First-principles data

With BLYP, we obtain for Co₆VGe (space group P4/mmm, No. 123) a D(E) averaged from about 0.2 eV below to about 0.2 eV above EF of 1.145 states/eV per atom, a near-EF spin polarization of -64.29 % and a largest on-site spin moment of 1.515 μB. With PBEsol+DMFT, we obtain for MoTi₄HfSi₄ (space group P4/m, No. 83) a largest local d moment surviving at long times in the paramagnet of 0.072 μB, a maximum short-time (τ = 0) d-shell moment of 1.755 μB and a quasiparticle mass renormalisation of 1.109. With PBEsol+U, we obtain for HfCrF₆ (space group I4/mmm, No. 139) (ferromagnetic (110) sheets with alternating magnetization) a net magnetization of 0.00 μB per atom. Calculations on Ta2Co3NiSi4 (space group P-4m2) with LDA (remark: doubtful) yield a D(E) averaged from about 0.2 eV below to about 0.2 eV above EF of 0.569 states/eV per atom, a G_Hill of 108.4 GPa, a polycrystalline Young's modulus (Hill) of 282.7 GPa, a c11 of 351.8 GPa, a c12 of 180.3 GPa and a c13 of 177.2 GPa. With PET-OMat-S+D3(BJ) (machine-learned potential), we obtain for NiPtTi₂Si₂ (space group R3m, No. 160) (uniaxially strained by +2.4% along [11-20]) a V/N of 15.5 Å3/atom. Calculations on Pd₂Mo (space group Fmmm, No. 69) (at the lattice parameters of CrPd₂) with r²SCAN yield a D(E) averaged from about 0.4 eV below to about 0.4 eV above EF of 0.733 states/eV per atom. With r²SCAN, we obtain for InAlGa₄Sc₂O₁₂ (space group C2, No. 5) (remark: doubtful) a harmonic average of the effective mass of holes over crystal directions of 2.385 m₀. With PBEsol+DMFT, we obtain for La2Pd2Au3 (space group C2/m) (-0.75% biaxial strain in the (010) plane) a largest local d moment surviving at long times in the paramagnet of 0.006 μB, a maximum short-time (τ = 0) d-shell moment of 0.693 μB and a quasiparticle mass renormalisation of 1.005. Calculations on SnTiScN (space group P-3m1, No. 164) with TPSS (remark: doubtful: it includes the strain energy of another functional's geometry) yield an E_form of -1.25 eV/atom. With HSE06+D3(BJ), we obtain for Hg₃GeO₄ (space group P1, No. 1) (biaxial ε∥ = +0.75%, (100) plane) a computed E_gap of 2.76 eV. With HSE06, we obtain for cubic perovskite NbKO₃ (uniaxially strained by +1% along [001]) a computed E_gap of 2.81 eV. Calculations on double perovskite TaLa₂NaO₆ (biaxial ε∥ = +2.4%, (100) plane) with r²SCAN (remark: doubtful) yield a me* of 1.46 m₀.